First-principles data

compound	space group	method	result
Ba3Cu4Sr	P3m1	r2SCAN+rVV10	average Ba Bader charge 0.78 e; average Sr Bader charge 0.83 e; average Cu Bader charge -0.79 e
MnCoNiSi	F-43m	r2SCAN	average Mn Bader charge 0.68 e; average Co Bader charge -0.26 e; average Ni Bader charge -0.44 e; average Si Bader charge 0.01 e